First-principles data

GFN1-xTB (tight binding) run on NbW3S2Se6 [No. 1], neutral O interstitial, 24-atom host supercell finished: average DOS within approximately ±0.4 eV of the Fermi level = 0.291 states/eV per atom
rSCAN run on hcp Ir, (10-10)-oriented surface, 14.1 Å thick layer finished: average DOS within approximately ±0.2 eV of the Fermi level = 1.265 states/eV per atom
DFT (LDA) run on AgCuSn [No. 139], Zn on the Sn site, doped with 25% zinc finished: average DOS within approximately ±0.4 eV of the Fermi level = 0.348 states/eV per atom
vdW-DF-cx run on CuGaI4 [C2/m] finished: ΔHf = -0.69 eV atom⁻¹
DFT-PBEsol run on NaLiTaNbO6 [R3] finished: density = 5.868 g/cc, average nearest-neighbor distance = 1.975 Å, length of lattice vector a = 5.336 Å, lattice parameter c = 13.76 Å, average nearest-neighbor distance around Li (CN = 6) = 2.216 Å, average nearest-neighbor distance around Na (CN = 6) = 2.413 Å
rSCAN run on Ba2HfZrS6 [P21/c] (remark: doubtful: it includes the strain energy of another functional's geometry) finished: mixing enthalpy with respect to Pnma BaZrS3 and Pnma BaHfS3 = -0.233 meV per atom
DFT-PBE run on CoAg [R-3m], (10-10) surface, 4.7 Å film finished: net magnetic moment μ = 0.89 μ_B/atom
DFT-PBE run on CdHgZnTe3 [No. 156], neutral Hg monovacancy, vs. pure elements, 24 atoms/cell (remark: doubtful: it includes the strain energy of another functional's geometry) finished: E_f = 0.76 eV
RPBE run on PdPtTeSeS2, two-dimensional structure (remark: doubtful) finished: E_vac − E_VBM = 4.74 eV
DFT-PBE run on SnMgO2 [No. 129], (100)-oriented surface, 7.8 Å thick layer finished: E_vac − EF = 4.41 eV
hybrid DFT (HSE06) run on Si3GeO8 [No. 5] finished: calculated energy band gap = 6.56 eV
DFT-PBEsol run on Au4Br3Cl [No. 44] finished: cell volume per atom = 27.0 Å³/atom